In$_2$SnSiO$_6$ (P31m) / AM05 / CBM effective mass 0.24 m₀
Sc$_2$Ge$_2$Se$_5$ (Cm) / DFT-r2SCAN (remark: doubtful) / CBM effective mass 0.95 m₀
ZrSn$_2$S$_6$ (P-31m), freestanding sheet, number of layers: 3 / mTASK / CBM effective mass 0.43 m₀
MoReS$_4$ (Pm), freestanding sheet, number of layers: 2 / rev-vdW-DF2 (remark: doubtful: the gap is so narrow that the bands may be inverted) / CBM effective mass 1.13 m₀
hafnium disulfide (R-3m), freestanding sheet, number of layers: 3 / DFT (LDA) / CBM effective mass 0.37 m₀
Ta$_3$NbSn$_2$O$_{12}$ (P1) / DFT-r2SCAN (remark: doubtful) / CBM effective mass 1.82 m₀
Hf$_2$ZrS$_3$Se$_3$ (P31m), freestanding sheet, layer number N = 1 / HSE06+D3 / CBM effective mass 0.40 m₀
BaCaCdAsBi (Cmc2$_1$) / DFT-PBEsol (remark: doubtful: the gap is so narrow that the bands may be inverted) / CBM effective mass 0.28 m₀
K2In2AsP (P-1) / DFT-HSE06 (remark: doubtful) / CBM effective mass 0.21 m₀
CsMgAgS$_2$ (Cmme) / DFT-PBEsol / CBM effective mass 0.41 m₀
Cu$_3$VSeS$_3$ (R3m) / DFT-r2SCAN / CBM effective mass 1.76 m₀
B4Te3SeS4 (P1) / rVV10 / CBM effective mass 0.23 m₀